ensemble Monte Carlo (on r²SCAN's valleys corrected by HSE06, with an input set by hand) gives sulvanite Cu3NbS4 (space group P-43m) (bands: hse06, direction: fastest, kelvin: 600, field: 100, length: 50, screening: 0.0409) (remark: with an input chosen by hand) a v_drift (electrons, F = 100 kV/cm, T = 600 K) of 0.12 10⁷ cm/s, an average electron energy at 100 kV/cm and 600 K of 0.091 eV, a mean electron velocity over the first 50 nm of travel (E = 100 kV/cm, T = 600 K) of 0.12 10⁷ cm/s and an electron mobility parallel to the electric field at 600 K (Monte Carlo) of 13 cm² V⁻¹ s⁻¹.